Calculations on orthorhombic HfIr₃Zn₂ in Cmmm, #65 with r²SCAN yield a colour CIELAB (L*) of 74, a colour CIELAB (a*) of 1, a colour CIELAB (b*) of 0.00 and a colour CIELAB (C*) of 1. Calculations on monoclinic Ag₂IrF₈ in C2/m, #12 with r²SCAN+rVV10 yield a states at the Fermi level of 0.44 per eV per atom. Calculations on trigonal Na₂CoCuH₆ in P3̄m1, #164 with r²SCAN yield a computed band gap of 0.93 eV. Calculations on monoclinic YMg₅Pt₆ in P2/m, #10 with r²SCAN (remark: metallic, and in good metals electrons carry most of the heat) yield a bulk over shear modulus of 2.34, a longitudinal sound speed of 4.21 km/s, a transverse sound speed of 2.20 km/s, a mean sound speed of 2.46 km/s, a Debye temperature of 287 K and a minimum lattice thermal conductivity of 0.74 W/(m K). Calculations on TlCoMnS3 in P21/m with r²SCAN shifted to the HSE06 gap yield a refractive index at 589 nm (at 18° from c) of 2.15, a refractive index at 589 nm (at 33° from a) of 2.78 and a refractive index at 589 nm (along b) of 3.83. With r²SCAN, we obtain for tetragonal Pd₆ZnSi in I4/mmm, #139 a mean Bader basin volume (Pd) of 15.6 Å³, a mean Bader basin volume (Zn) of 9.6 Å³ and a mean Bader basin volume (Si) of 10.7 Å³. Calculations on trigonal Fr₂Al₂Sb₂O₇ in P3̄m1, #164 with HSE06 yield a computed least direct gap of 4.84 eV, a computed band gap with spin-orbit coupling of 4.75 eV and a computed least direct gap with spin-orbit coupling of 4.81 eV. Calculations on MoFe2P12 in Pbcn with r²SCAN yield a shear modulus of 131 GPa, a Young's modulus of 307 GPa, a Poisson ratio of 0.17, a density of 4.45 g/cm³, a hydrostatic bulk modulus of 154 GPa and a universal anisotropy index of 0.03. Calculations on tetragonal CuGa₅Te₈ in P4̄2m, #111 with r²SCAN+rVV10 yield a computed least direct gap slope with log volume of 2.98 eV and a hydrostatic bulk modulus of 39.0 GPa. Calculations on monoclinic Sr₂Se₃ in C2/c, #15 with r²SCAN+rVV10 yield a distance to the next valence band of 0.06 eV. Calculations on orthorhombic NiTi₂O₅ in Cmcm, #63 with GW (G0W0 from r²SCAN) yield a computed band gap of 2.57 eV. With r²SCAN, we obtain for Zr6RhPt in R-3 a unscreened plasma energy of free electrons of 3.60 eV, a least unscreened plasma energy over polarisations of 3.41 eV, a lowest plasmon of 16.08 eV, a plasmonic quality −ε1/ε2 at 633 nm of 0.20, a sunlight absorbed by an opaque piece of 33 % and a daylight through a 10 nm film of 15 %. Calculations on cubic Tl₅GaCl₈ in F4̄3m, #216 with r²SCAN+rVV10 yield an electrons per atom (filled shells, Cl 3p) of 5.4 and a band centre from the valence band top (filled shells, Cl 3p) of -2.12 eV. With r²SCAN, we obtain for Sc3NiCu2Al3 in P-62m a shear modulus of 47.1 GPa, a Young's modulus of 123 GPa, a Poisson ratio of 0.31, a density of 4.57 g/cm³, a hydrostatic bulk modulus of 108 GPa and a universal anisotropy index of 5.3. With r²SCAN, we obtain for orthorhombic SrPtGa₃ in Cmcm, #63 a reflectance (450 nm) of 51 %, a reflectance (550 nm) of 60 %, a reflectance (633 nm) of 63 % and a reflectance (650 nm) of 62 %. With r²SCAN, we obtain for tetragonal Sr₂Zn₇Al in P4̄m2, #115 a nearest neighbours (Zn–Zn) of 2.56 Å, a nearest neighbours (Zn–Al) of 2.60 Å and a nearest neighbours (Sr–Zn) of 3.31 Å.